We ran ωB97M-V//PBE0-D3(BJ) on the gas-phase reaction Ti(OMe)4(NHMe2) → Ti(OMe)4 + HNMe2 (remark: not checked against measurements) and found that its reaction Gibbs free energy at 298 K and 1 bar is 6 kJ/mol and its reaction Gibbs free energy at 500 K and 1 bar is -30 kJ/mol. We ran ωB97M-V//PBE0-D3(BJ) on the gas-phase reaction TaCl5(PH3) → TaCl5 + PH3 (remark: not checked against measurements) and found that its reaction Gibbs free energy at 298 K and 1 bar is 19 kJ/mol, its reaction Gibbs free energy at 500 K and 1 bar is -10 kJ/mol and its reaction Gibbs free energy at 700 K and 1 bar is -37 kJ/mol.